Crystal & Case & Theory & Shortest H-Cu distance from the solute [Å] & Bader charge of the H solute [e] & Voronoi volume of the H solute [Å³] \\
\hline
H at the Σ13 (320)[001] STGB in fcc Cu & solute at its minimum-energy site, area per solute 0.69 nm² & r²SCAN & 1.85 & -0.29 & 7.5 \\